First-principles data

GGA-PBE run on TaSi2CGe2 (P3m1), -4.5% biaxial strain in the (0001) plane finished: volume = 16.9 Å³ per atom
revPBE run on orthorhombic CdPb3S4 (No. 47), +1% biaxial strain in the (001) plane finished: volume = 26.6 Å³ per atom
optB88-vdW run on tetragonal NbScBa2O6 (No. 123), -3% biaxial strain in the (001) plane (remark: doubtful) finished: hole mass (harmonic mean over directions) = 1.626 m_e
GGA-PBEsol run on LaAg (Pm-3m) finished: density of states within about 0.2 eV of the Fermi level = 1.065 states/eV per atom, mean Fermi velocity = 4.659 10⁵ m/s
SevenNet-0+D3(BJ) (machine-learned potential) run on monoclinic Mn2Cd2SeTe3 (No. 8), +4.5% biaxial strain in the (001) plane finished: volume = 31.4 Å³ per atom
PET-MAD-S 1.6 (machine-learned potential) run on monoclinic ordered Ga0.125Al0.875P (No. 6), +1% uniaxial strain along [010] finished: volume = 20.7 Å³ per atom
r2SCANh run on tetragonal ScMgS2I (No. 119) finished: computed band gap = 3.08 eV
GGA-PBEsol run on orthorhombic SnZnPAs (No. 24), -0.75% uniaxial strain along [001] finished: energy relative to the unstrained cell = 0.301 meV/atom, uniaxial stress, positive in tension = -0.498 GPa
rigid-ion Morse (force field) run on TiSiO4 (P2), -3% biaxial strain in the (100) plane finished: energy relative to the unstrained cell = 5.308 meV/atom, mean in-plane stress, positive in tension = -1.915 GPa
SevenNet-l3i5 (machine-learned potential) run on tetragonal Ni5PtCo2 (No. 123) finished: shear modulus (Hill average) = 96.23 GPa, Young's modulus (Hill average) = 255.3 GPa, elastic constant C11 = 386.0 GPa, elastic constant C12 = 131.7 GPa, elastic constant C13 = 210.5 GPa, elastic constant C33 = 332.9 GPa
GGA-PBEsol run on MoAg (R-3m) finished: density of states within about 0.2 eV of the Fermi level = 0.776 states/eV per atom
LDA run on antiperovskite NiFe3N, on the lattice of Fe3PdN finished: density of states within about 0.2 eV of the Fermi level = 1.366 states/eV per atom, spin polarisation near the Fermi level = -35.81 %, largest spin moment on one atom = 2.042 μB